Simulation summary

We ran HSE06 + spin-orbit coupling on conduction-band electrons in Ag1 Al1 Se1 Te1 in I2$_1$2$_1$2$_1$, orthorhombic and found that its Seebeck coefficient at 900 K (doping 1e+18 per cm³) is -416 μV/K, its Seebeck coefficient at 900 K (doping 1e+19 per cm³) is -226 μV/K and its Seebeck coefficient at 900 K (doping 1e+20 per cm³) is -85 μV/K.
We ran r²SCAN on K$_3$NpO$_4$(OH)$_2$·2H$_2$O in P2$_1$/c, monoclinic (remark: without LO-TO splitting) and found that its highest zone-center phonon frequency is 3559 cm⁻¹.